Simulation summary

r²SCAN gives cubic K2Sn2O3 an average QTAIM charge of K of 0.82 e, an average QTAIM charge of Sn of 1.25 e and an average QTAIM charge of O of -1.38 e. r²SCAN gives CaV4S8 (space group Cm, no. 8) an average QTAIM charge of Ca of 1.55 e, an average QTAIM charge of V of 1.56 e and an average QTAIM charge of S of -0.97 e. r²SCAN gives Ca2Cu9Zn3 (space group C222) an average QTAIM charge of Ca of 1.35 e, an average QTAIM charge of Cu of -0.32 e and an average QTAIM charge of Zn of 0.06 e. r²SCAN predicts that LaPdAu (space group Cmcm, no. 63) has an average QTAIM charge of La of 1.58 e, an average QTAIM charge of Pd of -0.86 e and an average QTAIM charge of Au of -0.73 e. r²SCAN+rVV10 predicts that BaH2S8 (space group P-1, no. 2) has an average QTAIM charge of Ba of 1.53 e, an average QTAIM charge of H of -0.01 e and an average QTAIM charge of S of -0.19 e. r²SCAN+rVV10 predicts that ZnRu(NH3)4(NO)(OH)Cl4 (space group Cmc2_1, no. 36) has an average QTAIM charge of Zn of 1.15 e, an average QTAIM charge of Ru of 1.60 e, an average QTAIM charge of O of -0.77 e, an average QTAIM charge of N of -0.88 e, an average QTAIM charge of H of 0.46 e and an average QTAIM charge of Cl of -0.69 e. r²SCAN gives La2Ni4RhGe3 (space group P-4m2) an average QTAIM charge of La of 1.54 e, an average QTAIM charge of Ni of -0.34 e, an average QTAIM charge of Rh of -0.61 e and an average QTAIM charge of Ge of -0.37 e. r²SCAN predicts that CuInS2 (space group P3m1, no. 156) has an average QTAIM charge of Cu of 0.53 e, an average QTAIM charge of In of 1.25 e and an average QTAIM charge of S of -0.89 e. r²SCAN gives TbCu4In (space group F-43m, no. 216) an average QTAIM charge of Tb of 1.50 e, an average QTAIM charge of Cu of -0.35 e and an average QTAIM charge of In of -0.11 e. r²SCAN predicts that CaPdAl11 (space group C2/m, no. 12) has an average QTAIM charge of Ca of 1.34 e, an average QTAIM charge of Pd of -2.70 e and an average QTAIM charge of Al of 0.12 e. r²SCAN predicts that AlCr2Se4 (space group Fd-3m, no. 227) has an average QTAIM charge of Al of 2.16 e, an average QTAIM charge of Cr of 1.22 e and an average QTAIM charge of Se of -1.15 e. r²SCAN predicts that RhGaSn (space group F-43m, no. 216) has an average QTAIM charge of Rh of -1.05 e, an average QTAIM charge of Ga of 0.44 e and an average QTAIM charge of Sn of 0.61 e. r²SCAN predicts that LaYMg2Ag4 (space group R-3m, no. 166) has an average QTAIM charge of La of 1.43 e, an average QTAIM charge of Y of 1.63 e, an average QTAIM charge of Mg of 1.40 e and an average QTAIM charge of Ag of -1.47 e. r²SCAN predicts that LaRu2Ge2B (space group P4/mmm) has an average QTAIM charge of La of 1.50 e, an average QTAIM charge of Ru of -0.30 e, an average QTAIM charge of Ge of -0.28 e and an average QTAIM charge of B of -0.33 e. r²SCAN predicts that ZrMn2Pt9 (space group P4/mmm, no. 123) has an average QTAIM charge of Zr of 1.95 e, an average QTAIM charge of Mn of 1.12 e and an average QTAIM charge of Pt of -0.47 e. r²SCAN+rVV10 predicts that LaRhBr (space group R-3m, no. 166) has an average QTAIM charge of La of 1.70 e, an average QTAIM charge of Rh of -0.97 e and an average QTAIM charge of Br of -0.73 e. r²SCAN predicts that Li4ScPu3Se8 (space group R-3m, no. 166) has an average QTAIM charge of Li of 0.91 e, an average QTAIM charge of Sc of 1.82 e, an average QTAIM charge of Pu of 1.71 e and an average QTAIM charge of Se of -1.32 e. r²SCAN predicts that Tl2CrPaS4 (space group P2/m, no. 10) has an average QTAIM charge of Tl of 0.56 e, an average QTAIM charge of Cr of 1.23 e, an average QTAIM charge of Pa of 2.21 e and an average QTAIM charge of S of -1.14 e. r²SCAN+rVV10 gives Y2TeS2 (space group P-3m1, no. 164) an average QTAIM charge of Y of 1.99 e, an average QTAIM charge of Te of -1.31 e and an average QTAIM charge of S of -1.34 e. r²SCAN+rVV10 gives La6SnSe5 (space group C2/m) an average QTAIM charge of La of 1.55 e, an average QTAIM charge of Sn of -1.82 e and an average QTAIM charge of Se of -1.50 e. r²SCAN gives La3TaO7 (space group Cmmm, no. 65) an average QTAIM charge of La of 2.16 e, an average QTAIM charge of Ta of 3.04 e and an average QTAIM charge of O of -1.36 e. r²SCAN predicts that PtGeS (space group Pca2_1, no. 29) has an average QTAIM charge of Pt of -0.31 e, an average QTAIM charge of Ge of 0.87 e and an average QTAIM charge of S of -0.56 e. r²SCAN+rVV10 predicts that SrBiAlS4 (space group P21/m) has an average QTAIM charge of Sr of 1.58 e, an average QTAIM charge of Bi of 1.42 e, an average QTAIM charge of Al of 2.36 e and an average QTAIM charge of S of -1.34 e. r²SCAN+rVV10 predicts that Pb8O5(PO4)2 (space group C2/m, no. 12) has an average QTAIM charge of Pb of 1.33 e, an average QTAIM charge of P of 3.85 e and an average QTAIM charge of O of -1.41 e. r²SCAN predicts that V2WRu5 (space group Pbam) has an average QTAIM charge of V of 1.20 e, an average QTAIM charge of W of 0.83 e and an average QTAIM charge of Ru of -0.65 e. r²SCAN+U predicts that Sr2PuVO6 (space group P21/c) has an average QTAIM charge of Sr of 1.62 e, an average QTAIM charge of Pu of 2.35 e, an average QTAIM charge of V of 2.22 e and an average QTAIM charge of O of -1.30 e. r²SCAN predicts that Pd5BiTe (space group P4/mmm, no. 123) has an average QTAIM charge of Pd of -0.18 e, an average QTAIM charge of Bi of 0.58 e and an average QTAIM charge of Te of 0.30 e. r²SCAN+U gives Rb2ZnMnF6 (space group Fm-3m, no. 225) an average QTAIM charge of Rb of 0.90 e, an average QTAIM charge of Zn of 1.51 e, an average QTAIM charge of Mn of 1.65 e and an average QTAIM charge of F of -0.83 e. r²SCAN+rVV10 predicts that Tm(OH)2Cl (space group Pnma) has an average QTAIM charge of Tm of 2.25 e, an average QTAIM charge of O of -1.33 e, an average QTAIM charge of H of 0.59 e and an average QTAIM charge of Cl of -0.77 e. r²SCAN gives Cs2CaRuH6 (space group P-3m1, no. 164) an average QTAIM charge of Cs of 0.79 e, an average QTAIM charge of Ca of 1.47 e, an average QTAIM charge of Ru of 0.17 e and an average QTAIM charge of H of -0.53 e. r²SCAN+rVV10 gives CsAgS (space group Cmcm, no. 63) an average QTAIM charge of Cs of 0.78 e, an average QTAIM charge of Ag of 0.18 e and an average QTAIM charge of S of -0.97 e. r²SCAN+rVV10 gives C14H8Cl4K2O5 (space group C2/c, no. 15) an average QTAIM charge of K of 0.88 e, an average QTAIM charge of H of 0.23 e, an average QTAIM charge of C of 0.28 e, an average QTAIM charge of O of -1.30 e and an average QTAIM charge of Cl of -0.25 e.